First-principles data

* Cd$_2$MgS$_2$Se (P3m1): SevenNet-l3i5 (machine-learned potential) bulk modulus K 49 GPa
* Hg$_4$ScY$_3$ (Im-3m): GGA-PBE bulk modulus K 67 GPa
* Ti$_2$MgS$_2$Se$_2$ (C2/m): SevenNet-0 (machine-learned potential) bulk modulus K 61 GPa
* PtCo$_2$RuSi$_8$ (Pmmm): MACE-MPA-0 (machine-learned potential) bulk modulus K 160 GPa